DFT results

When orthorhombic ordered In₀.₅Al₀.₅N (010) (#26) (d_slab = 11.5 Å) is calculated with MACE-MPA-0 (machine-learned potential), the surface energy is 1.44 J/m^2. We ran PBEsol+D3(BJ) on selenium replacing phosphorus (SeP) in rhombohedral AlGaNP (#160) (1 out of 7) (remark: doubtful: it includes the strain energy of another functional's geometry) and found that its substitutional energy is -0.34 eV. When cubic MoAl₁₂ (001) (#204) (d_slab = 11.3 Å) is calculated with SevenNet-0 (machine-learned potential), the surface energy is 0.76 J/m^2. We ran HSE06@PBE on a 2D form of SnSSe and found that its E_vac − E_VBM is 6.68 eV. When the (100) surface of orthorhombic NiGe (Pnma) (8.0 Å film) is calculated with GGA-PBEsol, the vacuum work function is 4.70 eV. When a sheet of AlIn7Ga4Te2Se10 is calculated with HSE (remark: doubtful: it includes the strain energy of another functional's geometry), the ΔE_mix vs. isostructural 2D In₄Ga₂TeSe₅ and 2D Al₄Ga₂TeSe₅ is -0.243 meV per atom. When Zr substituting for Nb in VTaNbC3 (P3m1) (1 in 4) is calculated with GGA-PBEsol (remark: doubtful: the cells may differ in a second way, such as a distortion that only some of them made, so their differences needn't come from the stated change), the electronic DOS in a window of about ±0.4 eV centered on the Fermi energy is 0.364 states/eV per atom. When a 2D form of orthorhombic Hg₂GeO₄ (#70) (2 ML) is calculated with PBE+D3(BJ), the EA is 4.50 eV. We ran GGA-PBEsol on orthorhombic Ir₃Co₅ (#42) (biaxially strained by -3.6% in the (100) plane ({11-20} in parent hexagonal indices)) and found that its electronic DOS in a window of about ±0.4 eV centered on the Fermi energy is 1.181 states/eV per atom, its DOS spin polarization near EF is -7.32 % and its max. atomic spin moment ms is 1.437 μ_B. We ran PBE+D3(BJ) on orthorhombic Ge₂N₂O (010) (#36) (d_slab = 5.8 Å) and found that its EA is 4.99 eV. When Ca4CdO5 (Immm) is calculated with GGA-PBEsol, the average volume per atom is 13.5 A^3/atom. We ran r²SCAN+rVV10 on a 2D form of trigonal Ge₂Sc₂Se₅ (#164) (2 ML) and found that its energy of cleavage is 0.27 J/m^2. We ran revTPSS on CsKSe (F-43m) and found that its effective mass of electrons is 0.35 m₀. When neutral aluminum on the molybdenum site (AlMo) in hexagonal TiMoAlC (#187) (32-atom supercell, referenced to the pure elements) is calculated with GGA-PBE (remark: doubtful: it includes the strain energy of another functional's geometry), the formation enthalpy is 1.13 eV. We ran GGA-PBE on rhombohedral scandium aluminate (#161) and found that its lattice parameter a is 5.103 angstrom, its c is 13.31 angstrom, its ρ_calc is 3.980 g/cc, its mean NN distance is 1.926 angstrom and its shortest interatomic distance is 1.890 angstrom. In the lab, ScAlO3 (perovskite, Pnma) shows a density of 4.28 g/cm³. When the (001) surface of V2Cl (C222) (11.5 Å film) is calculated with GGA-PBE, the surface energy is 3.85 J/m^2. When trigonal magnesium germanium nitride (#156) is calculated with PET-MAD-S 1.6 (machine-learned potential), the C44 is 66.22 GPa, the ν (Hill average) is 0.246, the speed of sound (longitudinal, polycrystalline) is 7.566 km s⁻¹, the transverse wave speed cT in a polycrystalline solid is 4.393 km s⁻¹ and the Debye temperature from elastic constants is 634.6 K. We ran DFT-LDA on monoclinic ordered SnS₀.₅Se₀.₅ (#11) and found that its effective mass of electrons is 0.18 m₀. We ran WC on trigonal Mg₂SnS₃ (10-10) (#164) (d_slab = 9.8 Å) and found that its calculated minimum vertical band gap is 1.105 eV. We ran PET-OMAD-S (machine-learned potential) on trigonal PtZnSn₂ (#164) and found that its bulk modulus B0 is 80 GPa. When the (110) surface of Pb2SSe (P4/mmm) (12.0 Å film) is calculated with optB88-vdW (remark: doubtful: it includes the strain energy of another functional's geometry), the surface energy is 0.37 J/m^2. We ran DFT-LDA on the (100) surface of SnGe (Pmm2) (15.3 Å film, hydrogen-capped) and found that its vacuum work function is 4.53 eV. When a neutral As vacancy (site 2 of 3) in Al6PAs3Sb2 (Pmm2) (24-atom cell) is calculated with SCAN (remark: doubtful), the net spin magnetisation per cell is 0.333 μ_B and the max. atomic spin moment ms is 0.026 μ_B. We ran GGA-PBEsol on selenium replacing nitrogen (SeN) in rhombohedral HfZrCN (#160) (1 out of 7) and found that its electronic DOS in a window of about ±0.4 eV centered on the Fermi energy is 0.258 states/eV per atom. When the (10-10) surface of GeHfO4 (P63mc) (5.2 Å film) is calculated with revPBE, the EA is 4.20 eV. When a neutral tungsten vacancy (VW) in orthorhombic TiWTaC₃ (#44) (30-atom supercell, referenced to the pure elements) is calculated with GGA-PBEsol, the formation enthalpy is 3.45 eV. When trigonal HfZrTiN₃ (11-20) (#156) (d_slab = 9.4 Å) is calculated with r²SCAN, the vacuum work function is 2.92 eV. We ran HSE06@PBE on a 2D form of orthorhombic ordered W₀.₅Mo₀.₅S₀.₅Se₁.₅ (#31) (1-layer) and found that its calculated band gap is 2.09 eV. We ran GGA-PBEsol on orthorhombic TiMo (010) (#65) (d_slab = 11.6 Å) and found that its vacuum work function is 4.70 eV. When orthorhombic Mo₂WVS₈ (#25) is calculated with DFT-LDA (remark: doubtful: it includes the strain energy of another functional's geometry), the enthalpy of mixing ΔH_mix from the Pmm2 end members W₃VS₈ and Mo₃VS₈ is -0.454 meV per atom. We ran GGA-PBE on a (110) slab of aluminum arsenide (approximately 14 Å thick, with P on the outermost As sites) and found that its E_vac − E_VBM is 5.43 eV. We ran WC on a 2D form of Mo₃SeS₅ (remark: doubtful) and found that its E_vac − E_VBM is 6.00 eV.